{"compound": "Σ17(530) Mo GB (variant 2) with C_i in both voids 1 and 2", "method": "PET-MAD (a learned potential)", "segregation energy per defect [eV]": -2.15, "GB energy [J m⁻²]": -0.422, "excess free volume [Å]": 0.387}
{"compound": "Cu Σ11(113) GB with S segregated to interstitial site 1 in a 2× supercell", "method": "PET-MAD (a learned potential)", "segregation energy per defect [eV]": 0.0476, "excess free volume [Å]": 0.997}
{"compound": "a (20-23) grain boundary in Ru with S in hole 1", "method": "PET-MAD (a learned potential)", "segregation energy per defect [eV]": -1.59, "GB energy [J m⁻²]": 0.678, "excess free volume [Å]": 0.489}
{"compound": "Σ5(210) grain boundary in Co with B in hole 1 and O in hole 2 and O for its roomy atom", "method": "PET-OMATPES (a learned potential)", "segregation energy per defect [eV]": -1.66, "GB energy [J m⁻²]": -4.28, "excess free volume [Å]": 2.62}
{"compound": "Rh Σ5(310) grain boundary with substitutional Si at the tight site", "method": "PET-MAD (a learned potential)", "segregation energy per defect [eV]": -0.138, "GB energy [J m⁻²]": 1.25, "excess free volume [Å]": 0.858}
{"compound": "Ru (112̄4) grain boundary with co-segregated P (interstitial position 1) and B (interstitial position 2)", "method": "PET-MAD (a learned potential)", "segregation energy per defect [eV]": -2.11, "GB energy [J m⁻²]": -0.395, "excess free volume [Å]": 0.672}
{"compound": "Σ3 twist (110) grain boundary in Mo with S in hole 1 and S for its roomy atom and its tight atom taken out", "method": "PET-MAD (a learned potential)", "segregation energy per defect [eV]": -1.66, "GB energy [J m⁻²]": -1.12, "excess free volume [Å]": 1.22}
{"compound": "Σ13(320) boundary of Rh with N occupying interstitial position 1", "method": "PET-MAD (a learned potential)", "segregation energy per defect [eV]": -0.448, "GB energy [J m⁻²]": 1.14, "excess free volume [Å]": 0.399}
{"compound": "Σ5(210) boundary of copper with its most spacious atomic site left vacant in a cell enlarged by a factor of 2", "method": "r2SCAN meta-GGA", "segregation energy per defect [eV]": 0.136, "GB energy [J m⁻²]": 1.74, "excess free volume [Å]": 0.700, "specific resistance AR [fΩ m²]": 0.2963}
{"compound": "Σ11(113) Co GB with N inserted interstitially at position 1", "method": "r2SCAN meta-GGA", "segregation energy per defect [eV]": -0.235, "GB energy [J m⁻²]": 0.189, "excess free volume [Å]": 0.407, "specific resistance AR [fΩ m²]": 0.9141}
{"compound": "Rh Σ5(210) grain boundary with S at both interstitial site 1 and the loose substitutional site", "method": "PET-MAD (a learned potential)", "segregation energy per defect [eV]": -1.79, "excess free volume [Å]": 2.77}
{"compound": "a Σ5(310) grain boundary in Co with C in hole 1", "method": "r2SCAN meta-GGA", "segregation energy per defect [eV]": -0.904, "GB energy [J m⁻²]": 0.621, "specific resistance AR [fΩ m²]": 0.8702}
{"compound": "Σ7(111) twist GB in iridium containing substitutional chlorine at the expanded site", "method": "PET-MAD (a learned potential, grain ang: 18, relaxed ang: 12)", "segregation energy per defect [eV]": -1.46, "excess free volume [Å]": 0.497}
{"compound": "a Σ3(111) grain boundary in Rh with Cl for its roomy atom and F for its tight atom, in a 3-fold cell", "method": "r2SCAN meta-GGA", "segregation energy per defect [eV]": -1.24, "GB energy [J m⁻²]": -2.00, "excess free volume [Å]": 2.52, "specific resistance AR [fΩ m²]": 1.504}
{"compound": "a Σ5(210) grain boundary in Rh with F in hole 1", "method": "r2SCAN meta-GGA", "segregation energy per defect [eV]": -1.56, "excess free volume [Å]": 0.798, "specific resistance AR [fΩ m²]": 0.4881}
{"compound": "Σ3(112) GB in Mo with O segregated to the large-volume substitutional site in a 2-fold supercell", "method": "r2SCAN (on a learned potential's structure, cutoff ev: 650, mesh ang: 48)", "segregation energy per defect [eV]": -0.165}
{"compound": "a Σ3(112) grain boundary in Cu with C in hole 1 and S for its roomy atom and its tight atom taken out", "method": "r2SCAN (relaxing)", "segregation energy per defect [eV]": -0.61, "GB energy [J m⁻²]": -0.00797, "excess free volume [Å]": 1.63, "specific resistance AR [fΩ m²]": 1.321}
{"compound": "a (11-23) grain boundary in Ru with F in hole 1", "method": "r2SCAN meta-GGA", "segregation energy per defect [eV]": -2.29, "GB energy [J m⁻²]": 0.541, "excess free volume [Å]": 0.526, "specific resistance AR [fΩ m²]": 0.7327}
{"compound": "2-fold supercell of the (101̄1) ruthenium grain boundary with carbon occupying interstice 1", "method": "r2SCAN meta-GGA", "segregation energy per defect [eV]": -0.609, "GB energy [J m⁻²]": 0.201, "excess free volume [Å]": 0.255, "specific resistance AR [fΩ m²]": 0.5519}
{"compound": "(10-11) grain boundary in Ru with O in hole 1 and O in hole 2 and O in hole 3 and O for its tight atom, in a 4-fold cell", "method": "PET-MAD (a learned potential)", "segregation energy per defect [eV]": -0.694, "GB energy [J m⁻²]": -0.444, "excess free volume [Å]": 0.667}
{"compound": "(101̄3) ruthenium grain boundary (form 2) containing a monovacancy on the spacious lattice site", "method": "PET-MAD (a learned potential)", "segregation energy per defect [eV]": 0.293, "GB energy [J m⁻²]": 2.75, "excess free volume [Å]": 0.620}
{"compound": "a Σ11(113) grain boundary in Cu with C in hole 1 and O in hole 3, in a 4-fold cell", "method": "PET-MAD (a learned potential)", "segregation energy per defect [eV]": -0.219, "GB energy [J m⁻²]": 0.178, "excess free volume [Å]": 0.450}
{"compound": "a Σ11(113) grain boundary in Ir with H in hole 1 and H in hole 2", "method": "r2SCAN meta-GGA", "segregation energy per defect [eV]": -0.403, "GB energy [J m⁻²]": -0.454, "excess free volume [Å]": 0.532}
{"compound": "Σ3(112) GB of W with F_i at site 1 and S_W at the loose site (2× cell)", "method": "PET-MAD (a learned potential)", "segregation energy per defect [eV]": -2.35, "excess free volume [Å]": 1.08}